Relaxed structures from a DFT study of Si on La's site next to a vacancy of O in La2O3 (P-3m1); at a 4-fold site of O, 6-fold site of O and a 4-fold site of O

They can include metastable forms, forms that only their symmetry keeps from distorting, and reference structures, such as a clean host or a free molecule. Many lattices were held, and may come from another functional. Learned potentials proposed many of the starting structures, and made any amorphous part.

A supercell with the defect (27 La, 41 O and 1 Si atoms, charge +3), relaxed in r2SCAN:
69
Lattice="9.8381 -3.408 0 1.9676 -10.224 -6.127 -1.9676 10.224 -6.127" pbc="T T T"
La 7.755 -4.346 -10.934
La 1.922 -1.045 -10.843
La 5.852 -1.016 -10.718
O 3.823 -2.178 -10.116
O 7.874 -2.15 -10.122
O 2.089 1.235 -10.066
O 5.789 1.297 -9.882
O 9.785 -7.858 -8.516
O 7.916 -4.558 -8.518
O 1.728 -1.155 -8.507
O 5.847 -7.905 -8.386
O 3.931 -4.484 -8.371
O -0.022 2.258 -8.383
O 5.833 -1.144 -8.22
Si 4.048 4.488 -8.15
O 7.818 2.233 -7.913
O 2.621 5.311 -7.936
La 7.84 -8.999 -7.817
La 5.898 -5.619 -7.827
La 1.917 -5.584 -7.708
La 7.876 -2.284 -7.717
La 3.76 -2.217 -7.733
La 9.761 -5.679 -7.57
La 5.835 1.058 -7.559
La 1.897 1.15 -7.643
La 0.163 4.471 -7.552
O 4.104 2.945 -7.55
La 7.98 4.539 -7.533
O 3.678 -0.049 -6.296
O 0.308 6.712 -6.338
O 1.954 -9.965 -6.198
O 7.858 -6.779 -6.169
O 9.723 -3.527 -6.159
O 1.866 -3.362 -6.179
O 5.958 -10.109 -6.131
O 9.799 -9.971 -6.064
O 4.027 -6.676 -6.074
O 7.867 -0.215 -6.05
O 5.974 -3.633 -6.045
O 1.564 3.041 -6.047
O 3.935 7.326 -6.02
O 7.675 4.439 -5.006
La 5.926 -7.97 -4.898
La 7.935 2.134 -4.751
La 3.672 2.287 -4.76
La 4.051 -4.617 -4.681
La 7.885 -4.591 -4.697
La 5.923 -1.206 -4.661
La 1.967 5.77 -4.714
La 1.987 -7.868 -4.634
La 1.97 -1.22 -4.555
La -0.097 2.218 -4.578
La 9.834 -7.978 -4.496
O 5.791 1.219 -4.376
O 3.924 4.561 -4.191
O 0.025 4.579 -4.009
O 3.96 -2.406 -3.924
O 1.887 1.035 -3.917
O 9.794 -5.69 -3.826
O 2.065 -5.538 -3.814
O 7.786 -2.475 -3.805
O 6.03 -5.839 -3.7
O 5.932 -0.997 -2.302
O 2.018 -1.161 -2.071
O -0.08 2.364 -2.133
O 7.406 -4.916 -1.613
La 1.901 1.16 -1.563
La 4.06 -2.314 -1.49
La 7.806 -2.23 -1.459

A supercell with the defect (27 La, 41 O and 1 Si atoms, charge +3), relaxed in HSE06:
69
Lattice="9.8381 -3.408 0 1.9676 -10.224 -6.127 -1.9676 10.224 -6.127" pbc="T T T"
La 7.75 -4.351 -10.934
La 1.914 -1.023 -10.837
La 5.852 -1.02 -10.709
O 3.814 -2.161 -10.117
O 7.867 -2.158 -10.126
O 2.086 1.231 -10.048
O 5.815 1.289 -9.884
O 9.765 -7.865 -8.527
O 7.899 -4.562 -8.532
O 1.698 -1.166 -8.526
O 5.833 -7.896 -8.411
O 3.917 -4.472 -8.361
O -0.044 2.259 -8.384
O 5.821 -1.153 -8.219
Si 4.07 4.482 -8.146
O 2.637 5.302 -7.97
O 7.818 2.217 -7.855
La 7.813 -8.982 -7.83
La 5.888 -5.617 -7.829
La 1.898 -5.569 -7.718
La 7.867 -2.293 -7.73
La 3.728 -2.199 -7.744
La 9.742 -5.687 -7.565
La 1.861 1.13 -7.637
La 5.826 1.051 -7.571
La 0.183 4.469 -7.554
O 4.115 2.943 -7.544
La 7.994 4.521 -7.536
O 0.357 6.691 -6.363
O 3.639 -0.054 -6.329
O 1.969 -9.933 -6.186
O 7.849 -6.785 -6.197
O 9.698 -3.54 -6.18
O 1.821 -3.341 -6.205
O 5.967 -10.071 -6.126
O 1.543 3.017 -6.062
O 9.85 -9.959 -6.045
O 4.074 -6.67 -6.04
O 6.003 -3.668 -6.015
O 7.844 -0.25 -6.004
O 3.934 7.363 -6.042
O 7.676 4.432 -5.054
La 5.929 -7.976 -4.882
La 7.912 2.124 -4.755
La 3.655 2.292 -4.762
La 7.902 -4.588 -4.697
La 1.949 5.79 -4.685
La 1.984 -7.866 -4.62
La 4.097 -4.641 -4.647
La 5.947 -1.216 -4.641
La -0.101 2.227 -4.569
La 9.853 -7.99 -4.5
La 1.98 -1.235 -4.539
O 5.771 1.221 -4.397
O 3.906 4.573 -4.206
O 0.011 4.59 -4.015
O 3.969 -2.413 -3.924
O 1.879 1.024 -3.923
O 9.81 -5.706 -3.827
O 2.08 -5.529 -3.803
O 7.801 -2.484 -3.781
O 6.073 -5.848 -3.694
O 5.948 -0.979 -2.3
O 2.027 -1.16 -2.061
O -0.068 2.382 -2.136
O 7.415 -4.918 -1.592
La 1.898 1.16 -1.577
La 4.076 -2.318 -1.493
La 7.816 -2.212 -1.453

A supercell with the defect (27 La, 41 O and 1 Si atoms, charge +3), relaxed in PBEsol:
69
Lattice="9.8381 -3.408 0 1.9676 -10.224 -6.127 -1.9676 10.224 -6.127" pbc="T T T"
La 7.742 -4.35 -10.932
La 1.908 -1.007 -10.84
La 5.847 -1.027 -10.714
O 3.804 -2.161 -10.117
O 7.865 -2.161 -10.121
O 2.087 1.24 -10.047
O 5.802 1.278 -9.891
O 9.765 -7.868 -8.519
O 7.897 -4.558 -8.533
O 1.7 -1.153 -8.523
O 5.82 -7.899 -8.404
O 3.912 -4.468 -8.365
O -0.048 2.262 -8.381
O 5.823 -1.158 -8.229
Si 4.085 4.489 -8.142
O 2.632 5.315 -7.992
O 7.827 2.207 -7.94
La 7.806 -8.988 -7.846
La 5.886 -5.616 -7.823
La 1.898 -5.567 -7.707
La 7.868 -2.298 -7.732
La 3.721 -2.196 -7.743
La 9.746 -5.685 -7.555
La 5.829 1.047 -7.584
La 1.86 1.131 -7.636
La 0.18 4.476 -7.563
O 4.146 2.949 -7.506
La 8.004 4.504 -7.539
O 0.337 6.684 -6.381
O 3.648 -0.041 -6.331
O 1.978 -9.92 -6.177
O 7.832 -6.774 -6.2
O 9.69 -3.534 -6.189
O 1.811 -3.317 -6.229
O 5.946 -10.094 -6.125
O 1.551 3.023 -6.055
O 9.864 -9.97 -6.031
O 4.077 -6.66 -6.043
O 6.004 -3.682 -6.002
O 7.831 -0.211 -5.999
O 3.933 7.33 -6.017
O 7.669 4.429 -5.069
La 5.928 -7.978 -4.91
La 3.651 2.292 -4.761
La 7.904 -4.588 -4.7
La 7.902 2.119 -4.737
La 1.944 5.791 -4.68
La 1.979 -7.863 -4.625
La 4.113 -4.647 -4.63
La 5.943 -1.215 -4.633
La -0.105 2.235 -4.573
La 9.849 -7.997 -4.489
La 1.979 -1.236 -4.543
O 5.766 1.206 -4.314
O 3.897 4.572 -4.19
O 0.005 4.592 -4.002
O 3.968 -2.408 -3.921
O 1.871 1.027 -3.928
O 9.815 -5.705 -3.832
O 2.086 -5.534 -3.814
O 7.8 -2.469 -3.793
O 6.086 -5.866 -3.703
O 5.945 -1.002 -2.282
O 2.024 -1.163 -2.076
O -0.074 2.378 -2.143
O 7.44 -4.889 -1.602
La 1.888 1.155 -1.58
La 4.065 -2.319 -1.49
La 7.821 -2.224 -1.455

A supercell with the defect (27 La, 41 O and 1 Si atoms, charge +3), relaxed in RPBE:
69
Lattice="9.8381 -3.408 0 1.9676 -10.224 -6.127 -1.9676 10.224 -6.127" pbc="T T T"
La 7.756 -4.349 -10.936
La 1.919 -1.038 -10.844
La 5.851 -1.016 -10.718
O 3.819 -2.175 -10.117
O 7.877 -2.148 -10.128
O 2.096 1.238 -10.054
O 5.791 1.295 -9.88
O 9.777 -7.856 -8.522
O 7.915 -4.56 -8.522
O 1.716 -1.157 -8.513
O 5.846 -7.901 -8.39
O 3.93 -4.484 -8.366
O -0.024 2.26 -8.383
O 5.832 -1.153 -8.217
Si 4.06 4.488 -8.133
O 7.816 2.227 -7.895
O 2.62 5.316 -7.928
La 7.838 -8.996 -7.814
La 5.898 -5.617 -7.828
La 1.911 -5.578 -7.708
La 7.877 -2.286 -7.721
La 3.753 -2.214 -7.732
La 9.759 -5.681 -7.57
La 1.892 1.143 -7.638
La 5.832 1.055 -7.558
La 0.169 4.475 -7.555
O 4.122 2.936 -7.519
La 7.979 4.533 -7.537
O 3.666 -0.061 -6.307
O 0.32 6.709 -6.345
O 1.969 -9.951 -6.19
O 7.859 -6.785 -6.173
O 9.717 -3.529 -6.163
O 1.856 -3.359 -6.189
O 5.96 -10.104 -6.132
O 9.799 -9.956 -6.069
O 4.031 -6.674 -6.065
O 1.563 3.044 -6.05
O 5.977 -3.643 -6.039
O 7.861 -0.233 -6.039
O 3.936 7.335 -6.029
O 7.671 4.437 -5.013
La 5.928 -7.972 -4.9
La 7.926 2.134 -4.754
La 3.673 2.294 -4.765
La 4.062 -4.622 -4.679
La 7.89 -4.59 -4.703
La 5.928 -1.209 -4.663
La 1.962 5.774 -4.711
La 1.995 -7.868 -4.634
La 1.971 -1.225 -4.556
La -0.099 2.221 -4.58
La 9.834 -7.983 -4.505
O 5.783 1.223 -4.396
O 3.924 4.565 -4.202
O 0.021 4.584 -4.011
O 3.961 -2.408 -3.929
O 1.886 1.031 -3.925
O 9.795 -5.696 -3.827
O 2.068 -5.531 -3.816
O 7.79 -2.481 -3.799
O 6.045 -5.847 -3.697
O 5.936 -0.99 -2.305
O 2.019 -1.16 -2.072
O -0.078 2.371 -2.132
O 7.428 -4.91 -1.589
La 1.901 1.16 -1.569
La 4.061 -2.313 -1.492
La 7.809 -2.223 -1.458
